Calculations on Li6PO5I (F-43m) with DFT (r2SCAN) yield an average electron effective mass of 0.53 m_0.

With mBJ, we obtain for Nb2SbO7F (Cmmm) (+1.5% biaxial strain in the (001) plane) an average electron effective mass of 0.36 m_0.

Calculations on K3NaAg2SbBi (P1) with DFT (PBEsol) yield an average electron effective mass of 0.32 m_0.

With DFT (r2SCAN), we obtain for MgNbVO6 (Cm) (remark: doubtful) an average electron effective mass of 2.33 m_0.

With DFT (r2SCAN), we obtain for Sr2SnZr3O9 (P4/mmm) an average electron effective mass of 0.86 m_0.

With DFT (r2SCAN), we obtain for potassium tellurate (I4/mmm) an average electron effective mass of 0.65 m_0.

Calculations on SrZrN2 (I-42d) with DFT (PBEsol) yield an average electron effective mass of 0.55 m_0.

With DFT (LDA), we obtain for MgMnSe2 (P-4m2) (+1% biaxial strain in the (001) plane) an average electron effective mass of 2.15 m_0.

With SCAN+rVV10, we obtain for CsGeS3 (P-1) an average electron effective mass of 0.77 m_0.

Calculations on Y6MoO12 (R-3) with hybrid DFT (HSE06) (remark: doubtful) yield an average electron effective mass of 3.65 m_0.

Calculations on Pb2CuInO3S (P4/nmm) with SG4 yield an average electron effective mass of 0.36 m_0.

Calculations on sulfur (P21/c) with r2SCAN+D3(BJ) (remark: doubtful) yield an average electron effective mass of 0.84 m_0.

Calculations on Cs2PbHgCl6 (Fm-3m) with DFT (LDA) yield an average electron effective mass of 0.28 m_0.

Calculations on PbHgSe2 (I-42d) with DFT (LDA) yield an average electron effective mass of 0.41 m_0.

Calculations on tetragonal barium tungstate (+6.75% shear strain between [001] and [110]) with DFT (PBEsol) yield an average electron effective mass of 1.66 m_0.

With AK13, we obtain for NaInHfF6 (P312) (+2% biaxial strain in the (10-10) plane) (remark: doubtful) an average electron effective mass of 2.51 m_0.

Calculations on SrSiCl6 (Fm-3m) (on the lattice of BaSiCl6) with hybrid DFT (HSE06) yield an average electron effective mass of 0.47 m_0.

With DFT (PBEsol), we obtain for Zn4SSe2Te (R3m) an average electron effective mass of 0.09 m_0.

With TASK, we obtain for Sb4SSe3Te2 (R3m) (-1% biaxial strain in the (0001) plane) an average electron effective mass of 0.22 m_0.

Calculations on BaAl4O7 (C2/c) (+2.4% uniaxial strain along [001]) with DFT (PBEsol) yield an average electron effective mass of 0.41 m_0.

With DFT (PBEsol), we obtain for Rb2TiWN4 (I-4) an average electron effective mass of 0.58 m_0.

With DFT (PBEsol), we obtain for Pb5Se3Te2 (C2/m) (at 1.5 GPa) (remark: doubtful: the gap is so narrow that the bands may be inverted) an average electron effective mass of 0.11 m_0.

Calculations on LuScH2Br4 (P-6) with r2SCAN+D3(BJ) yield an average electron effective mass of 1.98 m_0.

Calculations on cubic barium zirconate (Pm-3m) with TM yield an average electron effective mass of 0.51 m_0.